DFT-PBEsol predicts that Li2LaO6I (space group R-3, No. 148) (at 8 GPa) has a V/N of 11.7 Å³/atom.

SevenNet-0 (machine-learned potential) predicts that K2Ca2BiAs (space group P4mm, No. 99) has a V/N of 37.4 Å³/atom.